First-principles data

We ran LAK on r²SCAN geometries on an O atom (bonded to 3 In and 1 Ga; 3.85 Å from the defect) at interstitial H (charge -1; as a hydroxyl; nearest metals In at 2.5 Å, Ga at 2.7 Å, In at 2.8 Å, In at 2.8 Å and Ga at 2.9 Å) in amorphous indium-gallium oxide (2:1 In:Ga) (remark: such values missed their lab check; a learned potential made the glass; it may ionize in a larger cell; metals trap two of the electrons, and in HSE06 such forms are almost never as stable as charge +1; includes a lasting rearrangement of the glass) and found that its quadrupole coupling C_Q of ¹⁷O is 4.56 MHz. When the band of the umbrella of CH3 bonded to C (mixed with the wag of CH2 bonded to C and O; 3 modes per cell) at the reacting site after the step O-H* + Si(OEt)4 → O-Si(OEt)3* + EtOH on amorphous InGaZnO4 with 6.9 OH per nm² (1.2 nm² cell) is calculated with rev-vdW-DF2 (remark: such values missed their lab check in r2SCAN+rVV10; one small patch, and a learned potential made the glass; the product may have lower forms), the harmonic wavenumber (intensity-weighted mean) is 1359 cm-1. When a Zn atom (neighbours O at 1.95, 1.97, 1.99 and 2.02 Å; nearest metal Zn at 2.90 Å; 2.44 Å from the defect) at interstitial H (charge +1; as a hydroxyl; nearest metals Zn at 2.4 Å, Zn at 2.6 Å, Zn at 3.1 Å, Ga at 3.1 Å and Zn at 3.1 Å) in amorphous gallium-zinc oxide (1:5 Ga:Zn) is calculated with LAK on r²SCAN geometries (remark: such values missed their lab check; a learned potential made the glass), the quadrupole coupling C_Q of ⁶⁷Zn is 18.1 MHz and the field-gradient asymmetry η is 0.65. When CH₃-covered Al-terminated Ni₂Al₃(101̄1) (simulation cell of 1.21 nm² in the surface plane) is calculated with RPBE//rev-vdW-DF2 (remark: not checked against measurements), the mean adsorption energy per adsorbate (negative if bound) (10.8 per nm²) is -1.31 eV. We ran rev-vdW-DF2 with HSE06 band edges on N on P's site in InAlP2 in P-4m2 (with the pure elements as reservoirs) (remark: not checked against measurements) and found that its formation energy with Fermi level in mid gap is 0.34 eV and its most stable charge with Fermi level in mid gap is 0.00 e. When an O atom (bonded to 2 In and 1 Ga; 2.66 Å from the defect) at interstitial H (charge -1; as a hydroxyl; nearest metals Zn at 2.4 Å, Ga at 2.6 Å, In at 2.7 Å, In at 2.8 Å and Ga at 3.0 Å) in amorphous In-Ga-Zn oxide (In:Ga:Zn = 2:3:1) is calculated with HSE06 on r²SCAN geometries (remark: such values missed their lab check; a learned potential made the glass; it may ionize in a larger cell; metals trap two of the electrons, and in HSE06 such forms are almost never as stable as charge +1), the quadrupole coupling C_Q of ¹⁷O is 5.39 MHz. When the dissociation of adsorbed HBr into adsorbed Br and H on the Al-terminated (110) surface of D0₂₃-type ZrAl₃ is calculated with RPBE//rev-vdW-DF2, the activation barrier from the adsorbed reactant is 0.09 eV and the energy of the transition state relative to the gas-phase reactant is 0.09 eV. When La migration by the vacancy mechanism in TiN in Fm-3m (on Ti's site, paired with a vacancy of Ti) is calculated with optB86b-vdW on r²SCAN geometries (remark: not checked against measurements), the solute-vacancy binding energy (positive if they attract) is 0.22 eV. When V_N-S_N in wurtzite aluminum nitride in P6₃mc (charge +1, spin 1/2, about C1 symmetry, nucleus: Al with 2 N at 1.87 to 1.88 Å and 1 S at 2.27 Å, with the most spin) is calculated with PBEsol on HSE06 geometries (remark: the isotropic part lacks core polarization), the isotropic ²⁷Al hyperfine coupling a is 282 MHz and the axial ²⁷Al hyperfine coupling b (A∥ = a + 2b) is 19.7 MHz. When the reactant complex of the gas-phase ligand exchange Cu(dmap)2 + Zn(C2H5)2 → Cu(C2H5)(dmap) + Zn(C2H5)(dmap) (doublet; dmap: 1-dimethylamino-2-propoxide) is calculated with ωB97X-D3(BJ), the Cu-O distance (bond that the reaction breaks) is 1.91 Å, the Cu-O Mayer bond order (bond that the reaction breaks) is 1.00, the Zn-C distance (bond that the reaction breaks) is 2.00 Å, the Zn-C Mayer bond order (bond that the reaction breaks) is 0.94, the Cu-C distance (bond that the reaction forms) is 3.74 Å and the Cu-C Mayer bond order (bond that the reaction forms) is 0.00. We ran DFT-PBEsol on the band of the symmetric C-H stretch of CH3 bonded to Al (2 modes per cell) at the reacting site after the step O-SiMe3* + AlMe3 → O-AlMe2* + SiMe4 (earlier: SiMe3(NMe2) binds at O-H and loses NMe2 as HNMe2) on α-cristobalite SiO₂(101) with a single-silanol density of 4.9 nm⁻² (lateral cell size 1.6 nm²) (remark: the product may have lower forms) and found that its mean length of the stretching bonds is 1.107 Å. When Si lattice sites left vacant at random in orthorhombic dicobalt silicide in Pnma (3.1 defects per 100 total sites or 9% of Si sites, initial moments parallel, no phonons, isotropic average, spin-up and spin-down conductivities summed) is calculated with PBEsol + Kubo-Greenwood (remark: may be somewhat high, as the method gives the perfect crystal a resistivity too; spin mixing could raise it; unreliable and perhaps mostly an artifact, as the method gives even the perfect crystal a sizable resistivity; the host has few or slow carriers, so it may be off severalfold; any ferromagnetism of this host is weak, and may not be real), the residual resistivity is 90.0 μΩ cm and the residual resistivity per defect concentration is 29 μΩ cm per % of sites. When the etch step (*Ge)2(*GeH)SiF + HF(g) + H2O(g) → (*Ge)(*GeH)SiF2 + *GeH + H2O(g) (HF breaking the Si-Ge back bond, with H2O as the proton's relay) on H-terminated Si₀.₅Ge₀.₅(100)-(2×1) with one H per dimer atom (Si center, neighbors before reaction F (1.61 Å), Ge (2.38 Å), Ge (2.39 Å) and Ge (2.45 Å), scission of the 2.39 Å bond, 1.22 nm² cell) is calculated with r²SCAN+rVV10 (remark: this method missed its lab check on barriers; a higher saddle may lie on the way; one random arrangement of the alloy; the saddle covers only a later part of the step), the activation barrier (from the adsorbed state) is 0.99 eV and the transition-state energy (relative to the separated reactants) is 0.04 eV. When the band of the Mo-F stretch of F bonded to Mo and W (mixed with the W-F stretch of F bonded to Mo and W; 2 modes per cell) at the reacting site after the step MoF6 → MoF5* + F* on pristine W(110) (lateral cell size 1.1 nm²) is calculated with DFT-PBEsol (remark: the product may have lower forms), the mean length of the stretching bonds is 2.024 Å. We ran PBE0-D3(BJ)/SMD//B3LYP-D4 on the reaction of neutral HF with Si(OH)₃-CH₂F in water that breaks the Si-C bond (cluster model of an as-made or post-plasma low-k film) (3 extra explicit H2O, [etchant] = 1 M, associative alternative to the lowest pathway found) (remark: this method missed its lab check) and found that its Gibbs energy barrier at 25 °C (largest rise from the reactants or any minimum reached first) is 153.5 kJ/mol. When Si/Sn co-substituted Pca2₁ ZrO₂ (Si on 3.12% of cation sites, Sn on 3.12% of cation sites) (stress-free, one SQS (Zr₃₀SiSnO₆₄), homogeneous switching, polar layers become spacers and spacers become polar) is calculated with DFT (r2SCAN) (remark: the same calculation in r2SCAN+rVV10 missed its lab check; real films switch at far lower fields), the intrinsic coercive field from the path's steepest slope (forward) is 4.3 MV/cm and the intrinsic coercive field from the path's steepest slope (backward) is 4.4 MV/cm.